First-principles data

Task: estimate the ωB97M-V/C-PCM//B3LYP-D4 result for the aqueous cleavage of the Ge-Ge bond of Ge(GeH3)(SiH3)(OH)-GeH3 (a cluster model of SiGe) by OH⁻ (3 further explicit waters, etchant at 1 mol/L, associative path) (remark: this method missed its lab check).
Answer: Gibbs free energy of the product complex relative to the separated reactants at 25 °C 19.0 kJ/mol

Task: estimate the LC-ωPBE-D3(BJ)/SMD//B3LYP-D4 result for Si–Ge bond cleavage in Si(GeH₃)(OH)₂-GeH₃ (SiGe cluster model) by HF with acetic acid in aqueous solution (1 M pre-complexed etchant, +3 explicit H2O, associative route) (remark: this method missed its lab check).
Answer: Gibbs free energy of the product complex relative to the separated reactants at 25 °C -88.4 kJ/mol

Q: What does ωB97M-V/C-PCM//B3LYP-D4 give for the aqueous cleavage of the Hf-O bond of Hf(OH)3-OTi(OH)3 (a cluster model of doped or mixed HfO2) by H3PO4 (explicit solvation by 3 further H2O, 1 mol dm⁻³ etchant, mechanism in which the metal first coordinates the new ligand) (remark: this method missed its lab check; includes the metal's uptake of water; the metal may hold too few waters; forms with a further bridge, which can be much lower, were left out)?
A: The Gibbs free energy of the product complex relative to the separated reactants at 25 °C is -98.5 kJ/mol.

Q: What does ωB97M-V/SMD//B3LYP-D4 give for Si-N cleavage by F⁻(aq) + NH₄⁺(aq) in Si(NH₂)₂F-NHSiH₃ (SiN cluster model) (1 M pre-complexed etchant, +3 explicit H2O, associative route) (remark: this method missed its lab check)?
A: The Gibbs free energy of the product complex relative to the separated reactants at 25 °C is -67.3 kJ/mol.

Task: estimate the ωB97M-V/SMD//B3LYP-D4 result for the oxidation of the Ga–P bond in the GaP cluster model GaCl₂(H₂O)-PH₂ by H₂O₂ in aqueous solution (3 extra explicit H2O, [etchant] = 1 M, multistep oxidation pathway) (remark: this method missed its lab check; includes the metal's uptake of water; the metal may hold too few waters).
Answer: Gibbs free energy of the product complex relative to the separated reactants at 25 °C -340.1 kJ/mol

Task: estimate the ωB97M-V/C-PCM//B3LYP-D4 result for Si-N cleavage by F⁻(aq) + NH₄⁺(aq) in Si(OH)₃-N(SiH₃)₂ (SiN cluster model) (1 M pre-complexed etchant, +3 explicit H2O, associative route) (remark: this method missed its lab check).
Answer: Gibbs free energy of the product complex relative to the separated reactants at 25 °C 1.1 kJ/mol

Q: What does ωB97M-V/C-PCM//B3LYP-D4 give for Si–N bond rupture upon H₃PO₄ attack on the silicon nitride model compound Si(NH₂)(OH)₂-NHSiH₃ in aqueous media (microsolvated by 3 extra waters, 1 mol/L etchant, associative route) (remark: this method missed its lab check)?
A: The Gibbs free energy of the product complex relative to the separated reactants at 25 °C is -17.8 kJ/mol.

Q: What does ωB97M-V/SMD//B3LYP-D4 give for ethylenediamine-assisted hydrolysis of the Si–N bond in the silicon nitride cluster model Si(OH)₃-NHSiH₃ in aqueous solution (microsolvated by 3 extra waters, 1 mol/L etchant, associative route) (remark: this method missed its lab check)?
A: The Gibbs free energy of the product complex relative to the separated reactants at 25 °C is -10.1 kJ/mol.

Task: estimate the ωB97M-V/SMD//B3LYP-D4 result for Si–N bond cleavage by aqueous OH⁻ in the silicon nitride cluster model Si(NH₂)F₂-NHSiH₃ (microsolvated by 3 extra waters, 1 mol/L etchant, associative route) (remark: this method missed its lab check).
Answer: Gibbs free energy of the product complex relative to the separated reactants at 25 °C -65.7 kJ/mol

Task: estimate the PBE0-D3(BJ)/SMD//B3LYP-D4 result for the rupture of the Si–N linkage of Si(NH₂)(OH)₂–N(SiH₃)₂ (a molecular model of silicon nitride) by HF and H₃O⁺ acting together in water (1 M pre-complexed etchant, +3 explicit H2O, associative route) (remark: this method missed its lab check).
Answer: Gibbs free energy of the product complex relative to the separated reactants at 25 °C -75.2 kJ/mol

Task: estimate the LC-ωPBE-D3(BJ)/SMD//B3LYP-D4 result for Si–N bond cleavage by aqueous HF₂⁻ in the silicon nitride cluster model Si(NH₂)₂F-NHSiH₃ (microsolvated by 4 extra waters, 1 mol/L etchant, associative route) (remark: this method missed its lab check).
Answer: Gibbs free energy of the product complex relative to the separated reactants at 25 °C -50.9 kJ/mol

Q: What does LC-ωPBE-D3(BJ)/SMD//B3LYP-D4 give for the aqueous cleavage of the Si-N bond of Si(OSiH3)(NH2)2-NHSiH3 (a cluster model of silicon oxynitride) by HF2⁻ (3 further explicit waters, etchant at 1 mol/L, associative path) (remark: this method missed its lab check)?
A: The Gibbs free energy of the product complex relative to the separated reactants at 25 °C is -40.8 kJ/mol.

Task: estimate the r2SCAN-D4/SMD//B3LYP-D4 result for Si–O bond cleavage in SiF₃-OSi(CH₃)₃ (silylated oxide or low-k film cluster model) by OH⁻ in aqueous solution (microsolvated by 3 extra waters, 1 mol/L etchant, associative route) (remark: this method missed its lab check).
Answer: Gibbs free energy of the product complex relative to the separated reactants at 25 °C -52.0 kJ/mol

Task: estimate the ωB97M-V/C-PCM//B3LYP-D4 result for hydrolytic cleavage of the silicon–oxygen bond of the SiO₂ model compound SiF₃-OSiH₃ facilitated by aqueous H₃PO₄ (microsolvated by 3 extra waters, 1 mol/L etchant, associative route) (remark: this method missed its lab check).
Answer: Gibbs free energy of the product complex relative to the separated reactants at 25 °C 45.9 kJ/mol

Task: estimate the LC-ωPBE-D3(BJ)/SMD//B3LYP-D4 result for the H₃PO₄-aided Si-O hydrolysis step in the aqueous etching of borosilicate glass (cluster model Si(OH)₃-OB(OH)₂) (microsolvated by 3 extra waters, 1 mol/L etchant, associative route) (remark: this method missed its lab check).
Answer: Gibbs free energy of the product complex relative to the separated reactants at 25 °C 26.9 kJ/mol

Q: What does r2SCAN-D4/SMD//B3LYP-D4 give for Al–O bond cleavage by HF in the aluminum silicate cluster model Al(OH)₂(H₂O)-OSi(OH)₃ in aqueous solution (explicit solvation by 3 further H2O, 1 mol dm⁻³ etchant, mechanism in which the metal first coordinates the new ligand) (remark: this method missed its lab check; includes the metal's uptake of water; the metal may hold too few waters; forms with a further bridge, which can be much lower, were left out)?
A: The Gibbs free energy of the product complex relative to the separated reactants at 25 °C is -36.5 kJ/mol.

Q: What does ωB97M-V/SMD//B3LYP-D4 give for Ge–Ge bond rupture on HF₂⁻ attack in aqueous medium (germanium represented by the cluster Ge(OH)₃–GeH₃) (microsolvated by 3 extra waters, 1 mol/L etchant, associative route) (remark: this method missed its lab check)?
A: The Gibbs free energy of the product complex relative to the separated reactants at 25 °C is -13.7 kJ/mol.

Task: estimate the r2SCAN-D4/SMD//B3LYP-D4 result for the aqueous oxidation of the In-As bond of In(OH)2(H2O)-AsH2 (a cluster model of InAs) by H2O2 (3 further explicit waters, etchant at 1 mol/L, multistep oxidation) (remark: this method missed its lab check; includes the metal's uptake of water; the metal may hold too few waters).
Answer: Gibbs free energy of the product complex relative to the separated reactants at 25 °C -282.9 kJ/mol

Q: What does ωB97M-V/C-PCM//B3LYP-D4 give for the cleavage of the Si–Sn bond by aqueous F⁻ in the SiF₃-SnH₃ cluster model of SiGeSn (microsolvated by 3 extra waters, 1 mol/L etchant, associative route) (remark: this method missed its lab check)?
A: The Gibbs free energy of the product complex relative to the separated reactants at 25 °C is -122.5 kJ/mol.

Q: What does LC-ωPBE-D3(BJ)/SMD//B3LYP-D4 give for the cleavage of the Ge–Si bond by aqueous F⁻ in the Ge(SiH₃)(OH)₂-SiH₃ cluster model of SiGe (1 further explicit water, etchant at 1 mol/L, associative path) (remark: this method missed its lab check; with so few waters the separated reactants lie too high, so the etchant seems too reactive)?
A: The Gibbs free energy of the product complex relative to the separated reactants at 25 °C is 5.1 kJ/mol.

Q: What does ωB97M-V/C-PCM//B3LYP-D4 give for Si-N bond breaking by H2O (H₃PO₄-assisted, aqueous, Si3N4 cluster model Si(NHSiH₃)₂(NH₂)-NH₂) (microsolvated by 3 extra waters, 1 mol/L etchant, associative route) (remark: this method missed its lab check)?
A: The Gibbs free energy of the product complex relative to the separated reactants at 25 °C is -56.7 kJ/mol.

Task: estimate the LC-ωPBE-D3(BJ)/SMD//B3LYP-D4 result for the aqueous cleavage of the Si-N bond of Si(OSi(OH)3)(OH)2-NHSiH3 (a cluster model of nitride with silica on it) by HF2⁻ (microsolvated by 3 extra waters, 1 mol/L etchant, associative route) (remark: this method missed its lab check).
Answer: Gibbs free energy of the product complex relative to the separated reactants at 25 °C -33.3 kJ/mol

Q: What does LC-ωPBE-D3(BJ)/SMD//B3LYP-D4 give for Ge–Si bond cleavage by aqueous HF₂⁻ in Ge(OSiH₃)₃-SiH₃ (a cluster model of SiGe beneath its native oxide) (microsolvated by 3 extra waters, 1 mol/L etchant, associative route) (remark: this method missed its lab check)?
A: The Gibbs free energy of the product complex relative to the separated reactants at 25 °C is -15.3 kJ/mol.

Task: estimate the r2SCAN-D4/SMD//B3LYP-D4 result for the wet-etch step in which aqueous HF₂⁻ breaks the Ge-O bond of the GeO₂ cluster model Ge(OH)₃-OGeH₃ (microsolvated by 3 extra waters, 1 mol/L etchant, associative route) (remark: this method missed its lab check).
Answer: Gibbs free energy of the product complex relative to the separated reactants at 25 °C -15.7 kJ/mol

Q: What does PBE0-D3(BJ)/SMD//B3LYP-D4 give for the aqueous cleavage of the Si-C bond of SiF3-CH2SiH3 (a cluster model of SiC or SiCO) by water (3 further explicit waters, in pure water, associative path) (remark: this method missed its lab check)?
A: The Gibbs free energy of the product complex relative to the separated reactants at 25 °C is -45.1 kJ/mol.

Q: What does LC-ωPBE-D3(BJ)/SMD//B3LYP-D4 give for the aqueous cleavage of the Ge-H bond of Ge(GeH3)(OH)2-H (a cluster model of germanium) by F⁻ (3 further explicit waters, etchant at 1 mol/L, associative path) (remark: this method missed its lab check)?
A: The Gibbs free energy of the product complex relative to the separated reactants at 25 °C is 20.5 kJ/mol.

Task: estimate the LC-ωPBE-D3(BJ)/SMD//B3LYP-D4 result for the cleavage of the Ge–O bond by aqueous F⁻ in the Ge(OH)₃-OGeH₃ cluster model of GeO₂ (microsolvated by 3 extra waters, 1 mol/L etchant, associative route) (remark: this method missed its lab check).
Answer: Gibbs free energy of the product complex relative to the separated reactants at 25 °C 34.6 kJ/mol

Q: What does r2SCAN-D4/SMD//B3LYP-D4 give for the aqueous cleavage of the Si-Ge bond of SiH2(OH)-Ge(GeH3)3 (a cluster model of SiGe) by F⁻ (3 further explicit waters, etchant at 1 mol/L, associative path) (remark: this method missed its lab check)?
A: The Gibbs free energy of the product complex relative to the separated reactants at 25 °C is -36.3 kJ/mol.

Task: estimate the PBE0-D3(BJ)/SMD//B3LYP-D4 result for the Si(OH)₂O(SiH₂O) ring + OH⁻ reaction (aqueous, Si-O cleavage at Si(OH)₂-O, strained SiO₂ cluster model) (microsolvated by 3 extra waters, 1 mol/L etchant, associative route) (remark: this method missed its lab check).
Answer: Gibbs free energy of the product complex relative to the separated reactants at 25 °C -115.9 kJ/mol

Task: estimate the LC-ωPBE-D3(BJ)/SMD//B3LYP-D4 result for the aqueous cleavage of the Si-O bond of Si(OH)3-OCH3 (a cluster model of deposited SiO2) by water (3 further explicit waters, in pure water, associative path) (remark: this method missed its lab check).
Answer: Gibbs free energy of the product complex relative to the separated reactants at 25 °C 12.1 kJ/mol

Task: estimate the ωB97M-V/SMD//B3LYP-D4 result for the aqueous cleavage of the Si-Si bond of SiH2(OH)-SiH2BH3⁻ (a cluster model of boron-doped silicon) by OH⁻ (microsolvated by 3 extra waters, 1 mol/L etchant, associative route) (remark: this method missed its lab check; continuum solvation is poor at so high a charge).
Answer: Gibbs free energy of the product complex relative to the separated reactants at 25 °C -110.5 kJ/mol

Task: estimate the PBE0-D3(BJ)/SMD//B3LYP-D4 result for Si-N bond breaking by H2O (H₃PO₄-assisted, aqueous, Si3N4 cluster model Si(NH₂)₃-NHSi(OH)₃) (microsolvated by 3 extra waters, 1 mol/L etchant, associative route) (remark: this method missed its lab check).
Answer: Gibbs free energy of the product complex relative to the separated reactants at 25 °C -109.2 kJ/mol